DFT results

When MgMnSi (P4/nmm, tetragonal) is calculated with MVS, the near-Fermi-level density of states (DOS, window half-width ≈ 0.2 eV) is 0.544 states/eV per atom, the spin polarisation of the electronic states near the Fermi level is 1.91 % and the maximum site-projected spin moment is 2.880 μB.
When AlB$_{2}$N$_{2}$P (P3m1, trigonal) is calculated with HSE06, the calculated E$_{g}$^dir is 1.900 eV.
We ran WC on Pt3S3TeSe2 (Cm) and found that its near-Fermi-level density of states (DOS, window half-width ≈ 0.2 eV) is 0.178 states/eV per atom.
We ran MACE-MPA-0 (machine-learned potential) on Nb$_{6}$FeBi$_{2}$ (P$\bar{6}$2m, hexagonal) and found that its C44 is 66.35 GPa, its Poisson's ratio (Voigt–Reuss–Hill average) is 0.362, its longitudinal sound velocity v$_{l}$ (polycrystalline) is 4.803 km/s, its shear sound speed (polycrystalline) is 2.235 km/s and its Debye temperature from elastic wave velocities is 281.5 K.
We ran LDA on C$_{8}$H$_{8}$OSe$_{2}$ (P$\bar{1}$, triclinic) (under 0.5 GPa) (remark: doubtful) and found that its electron band mass is 4.27 mₑ.
We ran WC on A15 Nb3Sn (Pm-3n) (+2% biaxial strain in the (001) plane) and found that its near-Fermi-level density of states (DOS, window half-width ≈ 0.2 eV) is 1.303 states/eV per atom.
When Fe$_{7}$Pt (Pmmm, orthorhombic) is calculated with EAM (force field), the volume is 11.6 Å³ per atom.
When SnGe4Se5 (C2/m) (+1% uniaxial strain along [100], other dimensions held) is calculated with rVV10, the calculated band gap is 0.00 eV.